DFT results

Task: estimate the ωB97X-D3(BJ) result for the reactant complex of the gas-phase abstraction Rh(C2H4)2(acac) + Br → Rh(CH3C(O)CHC(CH2)O)(C2H4)2 + HBr (doublet; acac: acetylacetonate).
Answer: scissile C–H bond distance 1.10 Å, C-H Mayer bond order (bond broken by the reaction) 0.95, Br–H distance (bond formed in the reaction) 4.37 Å and bond order (Mayer) of the Br–H bond formed on going from reactants to products 0.00

Task: estimate the ωB97X-D3(BJ) result for the reactant complex of the gas-phase abstraction Ru(CH2CHCHCH2)(PhEt) + O → Ru(cyclo[C(CH2CH2)CHCHCHCHCH])(CH2CHCHCH2) + OH (triplet; PhEt: ethylbenzene).
Answer: scissile C–H bond distance 1.10 Å, C-H Mayer bond order (bond broken by the reaction) 0.96, O–H distance (bond formed in the reaction) 2.80 Å and bond order (Mayer) of the O–H bond formed on going from reactants to products 0.00

Task: estimate the ωB97X-D3(BJ) result for the reactant complex of the gas-phase abstraction Ru(CH2CHCH2)2(cod) + OH → Ru(cyclo[CH2CH2CHCHCH2CHCHCH])(CH2CHCH2)2 + H2O (doublet; cod: 1,5-cyclooctadiene).
Answer: scissile C–H bond distance 1.10 Å, C-H Mayer bond order (bond broken by the reaction) 0.93, O–H distance (bond formed in the reaction) 2.32 Å and bond order (Mayer) of the O–H bond formed on going from reactants to products 0.02

Q: What does ωB97X-D3(BJ) give for Sb(N(CH3)2)3 + O → Sb(CH3NCH2)(N(CH3)2)2 + OH (gas-phase abstraction)?
A: The reacting C-H bond length in reactant 1 is 1.11 Å, the first-reactant Mayer bond order for the C–H bond that undergoes reaction is 0.95, the Sb Hirshfeld charge (first reactant) is 0.45 e and the q_Hirshfeld(C) at the reaction site in the first reactant is -0.08 e.